pristine TiN(100), MoO2Cl2 adsorbed, surface cell area 1.16 nm²
functional: r2SCAN+rVV10
minimum O(molecule)–Ti(surface) distance: 1.91 Å
minimum Mo(molecule)–N(surface) distance: 2.03 Å
minimum Cl(molecule)–Ti(surface) distance: 2.45 Å
largest Mo-Cl bond stretch on adsorption: 13 %
net QTAIM (Bader) charge of the adsorbed species: -1.60 e